Simulation summary

- In₆PAs₄Sb [R3, no. 146], uniaxial [11̄00] strain of +1%: GGA-PBE avg. transverse strain εT -0.282 %
- Ga₄B₃P₇ [Cm, no. 8], uniaxial [001] strain of -1.5%: GGA-PBE electron band mass 0.35 m_e
- silicon dioxide (SiO₂) [Ima2, no. 46], +1.5% shear deformation between [001] and [100]: GGA-PBE strain energy 0.278 meV atom⁻¹, τ 0.282 GPa
- CaMnO₂ [I4₁/amd, no. 141]: HSE calculated smallest valence-to-conduction band gap at the same k-point 4.127 eV, max. atomic spin moment ms 4.327 μB